We ran DFT-PBEsol on a W dopant on a Bi site in Bi2Ge3O9 in P63/m, hexagonal (1/4 substitution) (remark: doubtful: two programs disagree under PBEsol) and found that its max. atomic spin moment ms is 1.357 μ_B.

When a neutral vacancy on the La sublattice in LaRuGe3 in I4mm, tetragonal (cell size N_atoms = 25) is calculated with rev-vdW-DF2, the density of states N(E) averaged over approximately EF ± 0.4 eV is 0.500 states/eV per atom.

We ran DFT-PBEsol on a neutral vacancy on the Cd sublattice (site 2 of 2) in Mg2Cd2Zn3O7 in R3m, rhombohedral (cell size N_atoms = 42) (remark: doubtful: the moment doesn't fit the electron count, so bands are partly filled on this k-mesh) and found that its total spin moment ms of the cell is 1.76 μ_B and its max. atomic spin moment ms is 0.383 μ_B.

When a Mn dopant on a Bi site in rhombohedral bismuth ferrite in R3c, rhombohedral (1/6 substitution) is calculated with r2SCAN+rVV10, the substitution energy is -0.5 eV.

When a (100)-oriented surface of Pb2SeTe in Pmn21, orthorhombic (t_film = 4.5 Å) is calculated with DFT-PBEsol, the specific surface energy is 0.2 J m-2.

When a neutral vacancy on the Pt sublattice in HfFe4Pt in F-43m, cubic (24 atoms per supercell, pure elements as reference) is calculated with MS-B86bl (remark: doubtful: it includes the strain energy of another functional's geometry), the E_f is 4.3 eV.

We ran DFT-PBEsol on ZrTiPt2Si2 in Pmc21, orthorhombic and found that its B0 is 202 GPa.

We ran DFT-r2SCAN on a (100)-oriented surface of BaAu3Ge in I4mm, tetragonal (t_film = 11.9 Å) and found that its specific surface energy is 0.7 J m-2.

When a (11-20)-oriented surface of HgZn4SeTe4 in R3m, rhombohedral (t_film = 8.6 Å) is calculated with DFT-HSE06, the IP is 5.7 eV.

We ran optPBE-vdW on a neutral vacancy on the N sublattice (site 1 of 2) in Nb8CN3 in P-3m1, trigonal (cell size N_atoms = 48) and found that its density of states N(E) averaged over approximately EF ± 0.4 eV is 0.531 states/eV per atom.

When a neutral vacancy on the I sublattice in NbCl2BrI in Immm, orthorhombic (cell size N_atoms = 30) is calculated with rVV10, the calculated widest gap in the density of states around EF is 0.835 eV and the calculated energy of the lowest unoccupied state relative to the highest occupied state is 0.000 eV.

When a neutral Ti vacancy (site 2 of 2) in Ti4TaNb3C8 in C2/m (48-atom cell) is calculated with DFT-PBEsol, the density of states N(E) averaged over approximately EF ± 0.4 eV is 0.283 states/eV per atom.